DFT results

finite-field PBEsol run on Ge(110) covered with hydrogen except at the reacting site, those unreacted Ge-H bonds that were held in place (8 per cell) around the step B2H6(g) → BH3* + BH3(g) (at two bonded surface atoms (bare Ge and bare Ge)), 1.4 nm² surface cell (remark: not checked against measurements; each bond is taken as a local mode) finished: total IR absorption intensity of these bonds' stretches in the step's initial state (E-field along the surface normal) = 119 km/mol
finite-field PBEsol run on Si(110) covered with hydrogen except at the reacting site, those unreacted Si-H bonds that were held in place (7 per cell) around the step Cl* + H* → HCl(g) (at two bonded surface atoms (Ge-Cl and Ge-H)), 1.3 nm² surface cell (remark: not checked against measurements; the product may have lower forms; each bond is taken as a local mode) finished: integrated molar absorption coefficient summed over their IR stretching bands (after the step, field normal to the surface) = 48 km/mol